According to DFT (PBEsol), Lu2YLaO6 in Pmn21, no. 31 (remark: doubtful) has a CBM effective mass of 0.92 mₑ. At the PET-OMAD-S (machine-learned potential) level, GaIr2Ti8 (110) in C2/m, no. 12 (d_slab = 8.2 Å) shows a surface energy of 2.14 J m-2. At the DFT-LDA level, MoV2 (110) in I4/mmm, no. 139 (d_slab = 10.6 Å) shows a vacuum work function of 5.15 eV. At the WC level, the (11-20) surface of Co4NiCu2 in R3m (3.7 Å film) (remark: doubtful: it includes the strain energy of another functional's geometry) shows a surface energy of 2.86 J m-2.